Calculated properties

When BiHg₂F₇ (bismuth mercury fluoride) (Cc, no. 9) is calculated with r2SCAN, the energy of formation is -1.98 eV/atom. We ran r2SCAN on KLaCu2Sb2 (P-3m1) and found that its net moment is 0.00 μB/atom. We ran r2SCAN on LuIrSi3 (I4mm) and found that its energy of formation is -0.74 eV/atom. When MgZnCl₄ (magnesium zinc chloride) (I4̄, no. 82) is calculated with r2SCAN, the energy of formation is -1.72 eV/atom. We ran r2SCAN+rVV10 on a (0 0 1) slab of CsPdSi (cesium palladium silicide) (C2/m, no. 12) and found that its surface energy is 0.10 J/m2. When the (111) surface of W2C (Pbcn) is calculated with r2SCAN, the surface energy is 2.82 J/m2. When Sr3H2(BH4)2F2 (C2/m) (site: Sr1) is calculated with PBEsol ΔSCF, the Stokes shift of Ce³⁺ is 0.42 eV. We ran r2SCAN+rVV10 on Sn₂P₂Se₆ (tin hexaselenohypodiphosphate) (P2₁/c, no. 14) and found that its binding energy of a hydrogen-like acceptor is 9.01 meV, its orbital radius of a hydrogen-like acceptor is 19.5 Å, its binding energy of a hydrogen-like donor is 7.16 meV, its orbital radius of a hydrogen-like donor is 24.2 Å and its static permittivity that screens a point charge is 39.6. When SnSe with 10^18.1 sodium dopant atoms per cubic centimetre, synthesized at 300 °C with the anion share set to 1 is calculated with HSE (33% exact exchange) defect energies in mass action, the log10 of the holes per cm³ is 18.20 and the supersaturation is -0.138 eV. We ran r2SCAN+rVV10 on a (1 1 1) slab of Sc₂OsZn intermetallic (Fm3̄m, no. 225) (alternate slab termination) and found that its surface energy is 1.94 J/m2. We ran r2SCAN on a neutral O vacancy in Ba₂AlNbO₆ (barium aluminum niobate) (Fm3̄m, no. 225) (O-rich) and found that its defect formation energy is 6.80 eV. When Mn₄Ni₅Sb₄ (manganese nickel antimonide) (P4̄m2, no. 115) is calculated with r2SCAN, the energy of formation is -0.32 eV/atom. When 2H-tungsten(IV) sulfide (P6₃/mmc, no. 194) is calculated with r2SCAN+rVV10, the energy of formation is -0.89 eV/atom. Experimentally, it has a formation enthalpy of -62 kcal/mol, or -0.896 eV/atom (298 K). We ran r2SCAN+rVV10 on the (001) surface of ZrGeTe (P4/nmm) and found that its surface energy is 0.24 J/m2. We ran r2SCAN on LaMgSi (lanthanum magnesium silicide) (Pnma, no. 62) and found that its energy of formation is -0.57 eV/atom. We ran r2SCAN on CsBaBiF₆ (cesium barium bismuth fluoride) (P2₁/m, no. 11) and found that its density is 5.50 g/cm³, its energy above competing phases is 20 meV/atom and its cohesive energy is 4.37 eV/atom.